Simulation summary

| Crystal | Symmetry | Theory | Shear modulus [GPa] | Young's modulus [GPa] | experiment |
|---|---|---|---|---|---|
| CuGa2AsTe2 | I-4m2 | r2SCAN | 33 | 83 | - |
| V2GeN | P63/mmc | r2SCAN | 84 | 215 | - |
| hafnium oxysulfide | P213 | r²SCAN+rVV10 | 66 | 173 | - |
| Sc3Al | P63/mmc | r2SCAN | 45 | 111 | - |
| Sr2Mn2O5 | Pbam | r2SCAN | 84 | 206 | - |
| orthorhombic lithium magnesium nitride | - | r2SCAN | 87 | 203 | - |
| Li3N | P6/mmm | r2SCAN | 37 | 90 | - |
| Gd3(BO3)S3 | P-1 | r2SCAN | 48 | 124 | - |
| ordered Sr0.75Ca0.25ClF | P4mm | r2SCAN | 28 | 71 | - |
| Sr2GdCu3O7 | Pmmm | r2SCAN | 61 | 159 | - |
| Nb2MoRu | Fm-3m | r2SCAN | 106 | 276 | - |
| iron monoxide | I4/mmm | r²SCAN+U | 57 | 152 | FeO (cubic, Fm-3m): shear modulus 46.8 GPa (single crystal, isotropic average, zero-pressure intercept of linear fit below 4.7 GPa, GHz ultrasonic interferometry) |
| TiIrO4 | Cmmm | r2SCAN | 105 | 279 | - |
| pyrochlore lutetium dititanate | Fd-3m | r2SCAN | 112 | 284 | - |
| LiFe2Rh3O8 | R3m | r²SCAN+U | 56 | 152 | - |
| Nb2Pd3 | I4/mmm | r2SCAN | 70 | 188 | - |